Simulation summary

MgCd₅Hg₂Te₈ (space group Pm) / r²SCAN / mean density of states in a window of roughly ±0.4 eV centred on E_F 0.321 states/eV per atom
LaCo2Zn5 (space group Immm), (010) surface, 7.2 Å film / PBEsol / vacuum work function 4.09 eV
magnesium orthosilicate (Mg₂SiO₄) (space group Fd-3m) / PBEsol+SOC / calculated maximum bandgap in the neighbourhood of the Fermi energy 4.997 eV / calculated gap between the highest occupied and lowest unoccupied levels 4.997 eV; vs measured: Mg2SiO4 (forsterite, Pnma): band gap 8.7 eV (300 K, normal-incidence specular reflectance)
BaCuZn2 (space group R-3m) / WC / mean density of states in a window of roughly ±0.2 eV centred on E_F 0.620 states/eV per atom / ⟨v_F⟩ 5.271 10⁵ m/s
Hf₂FeCu(110) slab (space group P4/mmm), 8.8 Å film / PBEsol / mean nearest-neighbour (NN) spacing 2.592 angstrom / film thickness measured between the outermost atomic centers 6.705 angstrom / shortest interatomic distance d_min 2.486 angstrom
In7GaSe6S2 (space group P1), neutral Ga-on-In antisite (site 6 of 7), 32-atom cell / rVV10 / calculated gap between the highest occupied and lowest unoccupied levels 0.054 eV
Y₂Fe₃Si(10-10) slab (space group P6₃/mmc), 13.2 Å film / HISS (remark: doubtful: the result may have an error that comes from the set-up or the analysis) / maximum local spin moment 3.019 μB
TaSn₂PtSe₈ (space group Pm), neutral missing Se atom (site 6 of 8), 36-atom cell / HISS / mean density of states in a window of roughly ±0.4 eV centred on E_F 0.153 states/eV per atom
Mg3Pd (space group P63cm), neutral Pd vacancy, 24-atom cell, Mg-rich / PBEsol / formation energy 0.64 eV
Fe2Sn3Pb (space group Fmm2) / PBEsol / volume 18.8 Å3/atom
AgP₃O₈(110) slab (space group C2/m), 4.1 Å film / r²SCAN / calculated band gap 3.70 eV
K3Ta2NbO9 (space group Cmmm), neutral F interstitial, 30-atom cell, from the pure elements / HSE06 (remark: doubtful: it includes the strain energy of another functional's geometry) / formation energy 1.23 eV
HfIr3B4 (space group P63/m), neutral Hf-on-Ir antisite, 32-atom cell / r²SCAN / mean density of states in a window of roughly ±0.4 eV centred on E_F 0.253 states/eV per atom
BaBOF₃ (space group P2₁/c), Ni dopant on a B site, 1 in 8 / r²SCAN (remark: doubtful: the cell isn't fully relaxed) / net spin magnetic moment per cell 3 μB / maximum local spin moment 1.962 μB
MnFe₅Al₆(010) slab (space group Cmmm), 18.2 Å film / r²SCAN (remark: doubtful) / maximum local spin moment 3.268 μB
Fe4Al3 (space group I4/mmm) / PBEsol+DMFT / maximum dynamically screened moment of a d shell in the paramagnetic state 1.557 μB / largest instantaneous d-shell magnetic moment 2.206 μB / quasiparticle mass renormalisation 3.678
NaScAs2O7 (space group C2) / PBEsol / ΔH_f -1.99 eV/atom
Ti₂TaMo₃(11-20) slab (space group P3m1), 9.1 Å film / HSEsol / mean density of states in a window of roughly ±0.2 eV centred on E_F 0.800 states/eV per atom
Ta10Ge5Si (space group F222), neutral Ta vacancy (11-fold site), 32-atom cell, from the pure elements / PET-OMAD-S (machine-learned potential) / formation energy 2.43 eV
Ge (space group I4/mmm) / PBEsol / maximum zone-centre vibrational frequency of the computational cell 295.8 1/cm
HfNb4C3 (space group P63/mmc) / rev-vdW-DF2 / mean density of states in a window of roughly ±0.4 eV centred on E_F 0.574 states/eV per atom
PtAuGa₂ (space group Pmc2₁) / PBEsol / volume 16.5 Å3/atom
SrCa2Zn3 (space group P4/mmm), (110) surface, 10.4 Å film / HSE06 / vacuum work function 3.00 eV
Sn₃PtS₅Te₃ (space group Cm), In dopant on a Sn site (site 1 of 3), 1 in 6 / optB88-vdW / mean density of states in a window of roughly ±0.4 eV centred on E_F 0.252 states/eV per atom